Within r²SCAN, PtNb3Ta4 (P4/mmm, #123) is found to have a volume of 18 Å³/atom.